Computed values

r²SCAN run on Ga2PdTa3C (Fd-3m) finished: magnetization M = 0.00 μB/atom
r²SCAN run on YNdBI2Br6 (P1) (remark: 4f moments left out) finished: magnetization M = 0.00 μB/atom
r²SCAN run on Co3Ga4 (I-4m2) finished: magnetization M = 0.00 μB/atom
r2SCAN+rVV10 run on CsSc25Hf5Se32S16 (P2/m) finished: magnetization M = 0.00 μB/atom